First-principles data

r²SCAN gives MgNNbO<sub>5</sub>Sc<sub>2</sub> in No. 1 a rigidity modulus of 85 GPa and a modulus of elasticity of 219 GPa.

GGA-PBEsol predicts that LiFe2Mo3N6 in Cmcm has a rigidity modulus of 140 GPa and a modulus of elasticity of 353 GPa.